c-BN, Mg–H complex (Mg_B–Hᵢ), charge +1, spin 1/2, about Cs symmetry, nucleus: H with 1 N at 1.00 Å, part of the defect, 3.92 Å from the atom with the most spin
functional: DFT-HSE06
remark: probably depends on the cell's size
smallest-magnitude principal value of the ¹H hyperfine tensor: 0.46 MHz
¹H principal hyperfine coupling constant (intermediate in magnitude): -1.52 MHz
¹H principal hyperfine coupling constant (largest in magnitude): -1.87 MHz

rutile O₂Ti in #136, Ga–H complex (Ga_Ti–Hᵢ), charge -1, spin 1/2, about C1 symmetry, nucleus: H with 1 O at 0.98 Å, part of the defect, 5.62 Å from the atom with the most spin
functional: DFT-HSE06
smallest-magnitude principal value of the ¹H hyperfine tensor: -0.31 MHz
¹H principal hyperfine coupling constant (intermediate in magnitude): -0.43 MHz
¹H principal hyperfine coupling constant (largest in magnitude): 0.74 MHz